Computed values

r2SCAN meta-GGA run on SrPtZn intermetallic (space group Pnma), (100) surface plane finished: surface formation energy = 0.87 J/m²
r2SCAN meta-GGA run on L10 MnGa, (101) surface plane finished: surface formation energy = 1.14 J/m²
r2SCAN+rVV10 run on MgBeSn2P4 (space group I-4), (001) surface (remark: may be polar) finished: surface formation energy = 1.09 J/m²
r2SCAN meta-GGA run on LiErS2 (space group R-3m), (10-14) surface finished: surface formation energy = 0.54 J/m²